DFT results

| Crystal | Case | Method | Remark | Result |
|---|---|---|---|---|
| amorphous Al2O3 with 7.2 OH per nm² | Mg atom (bonded to 2 C, and to 4 O of the surface) of intact adsorbed MgCp2, coverage 0.90 per nm² | HSE06 ΔSCF on r²SCAN+rVV10 geometries | its lab check passed, but had no case like this; one small patch, and a learned potential made the glass; the surface is metastable, as it has a lower form; partly dissociated, with a bond stretched by over 18%; its calibration, in a metal, may not carry over; a bond of the surface opens | Mg 2p3/2 binding energy (referenced to the vacuum level of the adsorbate-free surface, calibrated to one measured line) 55.61 eV |
| fluorinated MgO(111), with 13.1 bridging F per nm² | surface Mg atom (bonded to 3 F and 3 O; 1.0 Å below the surface's top heavy atom; one of 12 alike) | r²SCAN ΔSCF on r²SCAN+rVV10 geometries | its lab check passed, but had no case like this; its calibration, in a metal, may not carry over | Mg 2p3/2 binding energy (referenced to the vacuum level, calibrated to one measured line) 56.68 eV |
| β-Si3N4(0001) (6.0 NH2/nm², 6.0 NH/nm²) | Mg atom (in C5H5Mg; bonded to 2 C, and to 3 N of the surface) of the adsorbed product of the step N-H* + MgCp2 → N-Mg(C5H5)* + CpH, coverage 0.67 per nm² | r²SCAN ΔSCF on r²SCAN+rVV10 geometries | its lab check passed, but had no case like this; its calibration, in a metal, may not carry over; the product may have lower forms | Mg 2p3/2 binding energy (referenced to the vacuum level of the adsorbate-free surface, calibrated to one measured line) 54.01 eV |
| gaseous bis(ethylcyclopentadienyl)magnesium (Mg(EtCp)2) | Mg atom (bonded to 10 C), isolated molecule | PBEsol ΔSCF on r²SCAN+rVV10 geometries | its lab check passed, but lacked some of these elements; its calibration, in a metal, may not carry over | Mg 2p3/2 binding energy (referenced to the vacuum level, calibrated to one measured line) 56.19 eV |
| hydroxylated α-cristobalite SiO2(101) (single silanols, 4.9 OH/nm²) | Mg atom (in HMgO; bonded to O, and to 3 O of the surface) of the adsorbed product of the step O-Mg(C5H5)* + H2O → O-Mg(OH)* + CpH (earlier: MgCp2 binds at O-H and loses Cp as CpH), coverage 0.61 per nm² | PBEsol ΔSCF on r²SCAN+rVV10 geometries | its lab check passed, but had no case like this; its calibration, in a metal, may not carry over; the product may have lower forms | Mg 2p3/2 binding energy (referenced to the vacuum level of the adsorbate-free surface, calibrated to one measured line) 56.52 eV |
| bare Ir(111) | Mg atom (bonded to 4 C, and to 3 Ir of the surface) of intact adsorbed MgCp2, coverage 0.98 per nm² | RPBE ΔSCF on r²SCAN+rVV10 geometries | its lab check passed, but had no case like this; partly dissociated, with a bond stretched by over 18%; its calibration, in a metal, may not carry over | Mg 2p3/2 binding energy (referenced to the Fermi level, calibrated to one measured line) 50.37 eV |
| bare Co(0001) | Mg atom (in C5H5Mg; bonded to 5 C, and to 3 Co of the surface) of reacted MgCp2 (split into C5H5Mg (on Co) and C5H5 (on Co)), coverage 1.19 per nm² | r²SCAN ΔSCF on r²SCAN+rVV10 geometries | its lab check passed, but had no case like this; its calibration, in a metal, may not carry over; other products may be lower | Mg 2p3/2 binding energy (referenced to the Fermi level, calibrated to one measured line) 49.93 eV |